Computed values

At the PET-OMat-S (machine-learned potential) level, TiIrCo4 [F-43m] (remark: without LO-TO splitting) shows a top zone-centre optical mode of 378 1/cm.
At the SCAN+rVV10 level, Sc2TiAs3 [I4/mmm] shows an average volume per atom of 19.1 Å³ per atom.
At the DFT-LDA level, Ag₅Te₂Se [C2/c] (-2.4% isotropic strain within the (001) plane) shows a calculated band gap of 0.00 eV.
At the DFT (PBEsol) level, FeBi3O7 [C2221] (remark: not the ground state) shows a calculated band gap of 0.00 eV.
According to vdW-DF2, MnPdPtNi [Pmmm] has a mean density of states in a window of roughly ±0.2 eV centred on EF of 0.883 states/eV per atom, a mean magnitude of the group velocity on the Fermi surface of 3.264 10⁵ m/s, a spin polarisation near the Fermi level of -5.62 % and a maximum atom-resolved spin moment of 3.507 Bohr magnetons.
According to r2SCAN meta-GGA, Nb₄MgC₂As [P6̄m2] has a density ρ of 6.727 g/cc, a mean nearest-neighbour distance of 2.367 Å, an a of 3.259 Å, a lattice parameter c of 13.28 Å and an average nearest-neighbor distance at the 6-coordinate Mg site of 3.121 Å.
At the r2SCAN meta-GGA level, CaC₂-II shows a calculated band gap of 2.31 eV.
According to AFQMC, orthorhombic CHN has an energy of cohesion of 4.650 eV/atom.